| Compound | Case | Theory | Remark | Result |
|---|---|---|---|---|
| bond-breaking step (CH3)3CNH2* → CH3C(CH2)(CH3)NH2* + hydrogen adatom on ruthenium (0001) with a preadsorbed CO density of 7.9 nm⁻² | slab area 1.02 × 10⁻¹⁴ cm² per cell | rev-vdW-DF2 | - | stretched C-H bond length in the TS geometry (bond breaking) 1.60 Å; transition-state imaginary-mode wavenumber with immobile slab atoms, sign dropped 941 1/cm; q_ads(TS), net Bader charge 0.14 e; ZPE correction to Ea,fwd -0.15 eV |
| bare α-Al2O3(1-102) | O atom (bonded to C, and to Al of the surface) of intact adsorbed acetic acid, coverage 0.82 per nm² | r²SCAN on r²SCAN+rVV10 geometries | at best metastable, as a reacted form is lower | Bader effective charge of oxygen in the ground state -1.38 e; Q_Bader of O (final state, incl. core-hole charge) -0.77 e; ΔN_Bader of the adsorbate (core-hole state minus ground state, overestimates charge transfer) 0.25 |
| TiN(111) with 1 ML O in the next-layer N positions and H on one third of the O | band of the antisymmetric Ti-O stretch of OH bonded to three Ti (2 modes per cell) at the reacting site before the step O-H* + SiMe3(NMe2) → O-SiMe3* + HNMe2, computational cell 0.9 nm² in area | r²SCAN+rVV10 | not checked against measurements; an idealized termination; less sure, as it couples to atoms that were held | infrared intensity per cell for polarization perpendicular to the surface 0.0 km/mol |
| grain boundary diffusion of Mg along the Σ5 (310)[001] symmetric tilt grain boundary in fcc Cu | - | RPBE | the same calculation in r2SCAN missed its lab check | vacancy-mediated migration barrier of substitutional Mg on Cu sites along [001], as an Mg–vacancy pair 1.14 eV; vacancy-mediated migration barrier of substitutional Mg on Cu sites along [1-30], as an Mg–vacancy pair 1.18 eV; migration energy of the Mg interstitial or interstitialcy along [1-30] 1.31 eV |
| amorphous InGaZnO4 (a-InGaZnO4) | Zn atom (bonded to 5 O; to 4 O without the defect; 3.71 Å from the defect) at an O vacancy with one H 2.3 Å away (charge -1; as H on metal; the missing O was bonded to 1 In and 2 Ga; the metals nearest to the vacant site are Ga at 1.5 Å, Zn at 1.6 Å, Zn at 2.3 Å, Ga at 2.5 Å and Ga at 3.0 Å) | LAK on r²SCAN geometries | such values missed their lab check; a learned potential made the glass; metals trap two of the electrons, and in HSE06 such forms are almost never as stable as charge +1 | electric quadrupole interaction constant C_Q(⁶⁷Zn) 21.3 MHz |
| gas-phase protonolysis TS for W(CH3)4(NH2)2 + NH3 → W(CH3)3(NH2)3 + CH4 | on the singlet surface | ωB97X-D3(BJ) | - | breaking W–C bond length 2.50 Å; W-C Mayer bond order (breaking bond) 0.53; breaking H–N bond length 1.34 Å; H-N Mayer bond order (breaking bond) 0.37; W···N separation in the nascent bond 2.19 Å; MBO(W···N) for the bond being formed 0.70 |
| Si | Se–B complex (Se_Si–B_Si), μ_tot(q = +1) = 0 μB, μ_tot(q = 0) = 1 μB | DFT (r2SCAN) | such values missed their lab check | reorganization energy in charge state +1, from the optimized geometry of charge state 0 0.03 eV; Huang–Rhys S of the final charge state +1 after a vertical transition at the geometry of charge state 0 0.73; ħω_eff, charge state q = +1, along the +1/0 configuration coordinate 36 meV; reorganization energy in charge state 0, from the optimized geometry of charge state +1 0.03 eV; Huang–Rhys S of the final charge state 0 after a vertical transition at the geometry of charge state +1 0.71; ħω_eff, charge state q = 0, along the +1/0 configuration coordinate 35 meV |
| the aqueous cleavage of the Zn-O bond of Zn(OH)(H2O)2-OSn(OH)3 (a cluster model of an oxide of In, Ga, Zn or Sn, such as IGZO or ITO) by H3PO4 | 3 further explicit waters, etchant at 1 mol/L, a path on which the metal first binds the new group | r²SCAN-D4/SMD//B3LYP-D4 | this method missed its lab check; the metal has fewer neighbors than in many solids, so may react far more easily than its film; the metal may hold too few waters; ωB97M-V's barriers on metals are below measured ones; forms with a further bridge, which can be much lower, were left out | Gibbs energy of activation at 25 °C taken as the largest increase from the reactants or any preceding minimum 15.1 kJ mol⁻¹ |